crystal & space group & system & method & remark & E_f [eV] \\
\hline
Li2SiO3 & Cmc2_1, no. 36 & neutral H interstitial (H_i), 36-atom cell, μ_i = μ_i(pure element) & DFT (LDA) & doubtful: it includes the strain energy of another functional's geometry & 3.30 \\
SrInB2O6 & R-3 & neutral O interstitial, 40-atom cell, from the pure elements & DFT (LDA) & doubtful: it includes the strain energy of another functional's geometry & 0.54 \\